amorphous indium gallium zinc oxide with an atomic ratio of In:Ga:Zn = 1:4:1, Ga atom (neighbours O at 1.87, 1.89 and 1.91 Å; nearest metal Zn at 3.00 Å; 3.12 Å from the defect) with the most spin in its sphere at an O vacancy holding one H (charge 0; as H on metal; the missing O was bonded to 3 Ga; nearest metals Ga at 1.8 Å, Ga at 2.1 Å, Ga at 2.3 Å, Zn at 2.8 Å and Ga at 3.1 Å) / HSE06 on r²SCAN geometries (remark: a learned potential made the glass; this form is never the stable one in HSE06) / site-projected s spin magnetisation (PAW sphere): 0.225 electrons / p spin population ρ_p inside the atom's PAW sphere: 0.136 electrons / n_d↑ − n_d↓ in the atom's PAW sphere: -0.001 electrons